First-principles data

Formula & Space group & Theory & E_rel (α-NaFeO2 type, RPA) [meV/atom] & Absolute value of the energy difference ΔE with respect to the α-NaFeO2 structure type in the random-phase approximation [meV/atom] \\
\hline
BiIn2Sb & I-42d & the RPA on a second structure type (on r2SCAN's orbitals) & 90 & 90 \\
MgGeAs2 & I-42d & the RPA on a second structure type (on r2SCAN's orbitals) & 259 & 259 \\
Bi2AlIn & I-42d & the RPA on a second structure type (on r2SCAN's orbitals) & 118 & 118 \\
Ga2GeS & I-42d & the RPA on a second structure type (on r2SCAN's orbitals) & 303 & 303 \\
tetragonal silver indium selenide & - & the RPA on a second structure type (on r2SCAN's orbitals) & 55 & 55 \\
chalcopyrite MgSiAs2 & I-42d & the RPA on a second structure type (on r2SCAN's orbitals) & 266 & 266 \\
In2GeTe & I-42d & the RPA on a second structure type (on r2SCAN's orbitals) & 137 & 137 \\
chalcopyrite ZnSnP2 & I-42d & the RPA on a second structure type (on r2SCAN's orbitals) & 320 & 320 \\